Task: estimate the r2SCAN result for the tantalum–nitrogen complex (Ta_{Hf}–N_{O}) in monoclinic hafnium oxide.
Answer: complex binding energy ((N_{O}–Ta_{Hf})³⁺ formed from N_{O}²⁺ + Ta_{Hf}⁺, isolated defects minus complex) -0.31 eV, complex binding energy ((N_{O}–Ta_{Hf})⁰ formed from N_{O}⁻ + Ta_{Hf}⁺, isolated defects minus complex) 0.59 eV, complex binding energy ((N_{O}–Ta_{Hf})⁻ formed from N_{O}⁻ + Ta_{Hf}⁰, isolated defects minus complex) 0.16 eV and complex binding energy ((N_{O}–Ta_{Hf})²⁻ formed from N_{O}⁻ + Ta_{Hf}⁻, isolated defects minus complex) -0.13 eV